Simulation summary

We ran HSE06+D3(BJ) on WMo<sub>3</sub>S<sub>8</sub> (P-6m2) (+2.25% [1-100]/[0001] shear strain) and found that its calculated minimum direct energy gap is 2.111 eV, its strain-induced change in total energy is 0.755 meV per atom and its shearing stress (τ) is 0.626 GPa.
When AgIn<sub>2</sub>NiSb<sub>2</sub> (F222) is calculated with r²SCAN, the lattice constant a is 5.592 Å, the cell length b is 9.345 Å, the unit-cell parameter c is 9.775 Å, the mass density is 8.319 g/cc, the average nearest-neighbor distance is 2.865 Å and the mean separation ⟨d⟩ between antimony and its 15 closest neighbors is 3.313 Å.